Formula; Symmetry; System; Method; K0 [GPa]
La₂Ni₄CuSi₃; P-4m2; -; SevenNet-0 (machine-learned potential); 115
Fe₆GaMg; P4/mmm; -; r²SCAN; 148
CaCoNiGe₂; I-4m2; -; GGA-PBEsol; 100
Ag5Sn2; P4/mmm; -; GGA-PBEsol; 87
MnReB₈; P2/m; -; GGA-PBEsol; 291
ZnNiN; P4/mmm; in the MgNiN lattice; GGA-PBEsol; 133
LaBi₂O₄I; P4/mmm; -; MACE-MPA-0 (machine-learned potential); 66
BaLiSeF; P4/nmm; -; GGA-PBEsol; 45
V₃PtN; Pm-3m; -; MACE-MPA-0 (machine-learned potential); 246
Mg2ZnHg3O6; C2/m; -; r²SCAN; 111
BeHg₃S₂Se₂; R3m; -; PET-OMAD-S (machine-learned potential); 56
ScPt₆Ga; P4/mmm; -; GGA-PBEsol; 238